Calculated properties

LiCu2 in P6/mmm by DFT (PBEsol) → calculated density 6.098 g cm⁻³, average nearest-neighbor distance 2.413 Å, cell parameter a 4.171 Å, unit cell dimension c 2.422 Å, mean bond length between the Li site and its 12 nearest neighbours 2.650 Å
face-centered cubic zirconium by DFT (PBEsol) → calculated density 6.803 g cm⁻³, average nearest-neighbor distance 3.158 Å, cell parameter a 4.466 Å, mean bond length between the Zr site and its 12 nearest neighbours 3.158 Å; vs measured: Zr (hcp, P63/mmc): density 6.49 g/cm³ (298 K)